Calculated properties

| crystal | symmetry | method | result |
|---|---|---|---|
| LaNiGe3 | I4mm | r2SCAN | main component V$_{zz}$ of the EFG tensor at La 0.22 ×10²¹ V/m²; quadrupole asymmetry parameter for lanthanum 0.00; La quadrupolar coupling magnitude 1.08 MHz; max. NQR freq. (La) 0.231 MHz; main component V$_{zz}$ of the EFG tensor at Ni -1.51 ×10²¹ V/m²; quadrupole asymmetry parameter for nickel 0.00 |
| Ta$_2$RhPd | I4/mmm | r2SCAN | main component V$_{zz}$ of the EFG tensor at Pd -0.83 ×10²¹ V/m²; quadrupole asymmetry parameter for palladium 0.00; Pd quadrupolar coupling magnitude 13.3 MHz; max. NQR freq. (Pd) 3.98 MHz |
| KAuZrS$_3$ | P2$_1$/m | r2SCAN | main component V$_{zz}$ of the EFG tensor at K -1.54 ×10²¹ V/m²; quadrupole asymmetry parameter for potassium 0.77; K quadrupolar coupling magnitude 2.24 MHz; max. NQR freq. (K) 1.23 MHz; main component V$_{zz}$ of the EFG tensor at Zr 4.46 ×10²¹ V/m²; quadrupole asymmetry parameter for zirconium 0.87 |
| Cs$_3$Tl$_2$I$_2$Br$_5$ | I4/mmm | r²SCAN+rVV10 | main component V$_{zz}$ of the EFG tensor at Tl -2.26 ×10²¹ V/m²; quadrupole asymmetry parameter for thallium 0.00; main component V$_{zz}$ of the EFG tensor at I 28.4 ×10²¹ V/m²; quadrupole asymmetry parameter for iodine 0.00; I quadrupolar coupling magnitude 472 MHz; max. NQR freq. (I) 142 MHz |
| RbTlCuBr$_6$ | P1 | r²SCAN+U+rVV10 | main component V$_{zz}$ of the EFG tensor at Rb -1.64 ×10²¹ V/m²; quadrupole asymmetry parameter for rubidium 0.74; Rb quadrupolar coupling magnitude 5.29 MHz; max. NQR freq. (Rb) 2.88 MHz; main component V$_{zz}$ of the EFG tensor at Tl 13.8 ×10²¹ V/m²; quadrupole asymmetry parameter for thallium 0.83 |
| Tl2Ho2USe6 | C2/m | r²SCAN+rVV10 | main component V$_{zz}$ of the EFG tensor at Tl -6.14 ×10²¹ V/m²; quadrupole asymmetry parameter for thallium 0.08 |
| C$_6$H$_5$Ag$_2$ClO$_5$S | P2$_1$/c | r²SCAN+rVV10 | main component V$_{zz}$ of the EFG tensor at S 1.42 ×10²¹ V/m²; quadrupole asymmetry parameter for sulfur 0.95; S quadrupolar coupling magnitude 2.39 MHz; max. NQR freq. (S) 1.36 MHz; main component V$_{zz}$ of the EFG tensor at Cl 33.8 ×10²¹ V/m²; quadrupole asymmetry parameter for chlorine 0.11 |
| Ti4TaZn5 | P4/mmm | r2SCAN | main component V$_{zz}$ of the EFG tensor at Ta 20.3 ×10²¹ V/m²; quadrupole asymmetry parameter for tantalum 0.00; Ta quadrupolar coupling magnitude 1553 MHz; max. NQR freq. (Ta) 333 MHz |